Calculated properties

formula  system  method  remark  infrared intensity per cell for polarization perpendicular to the surface [km/mol]
α-cristobalite SiO2(101) with 4.9 single silanols per nm²  band of the antisymmetric deformation of CH3 bonded to C (6 modes per cell) at the reacting site after the step O-H* + Hf(OEt)4 → O-Hf(OEt)3* + EtOH, 1.6 nm² cell  r²SCAN+rVV10  not checked against measurements; the product may have lower forms  5.0